Calculations on a-Si0.8Ta0.2O1.8N0.2 in contact with 4H-SiC with r2SCAN with hybrid band edges (remark: a learned potential made the glass; this method failed a lab check: barrier for electrons) yield a conduction-band offset ΔEc (Si0.8Ta0.2O1.8N0.2 minus 4H-SiC) of 2.072 eV.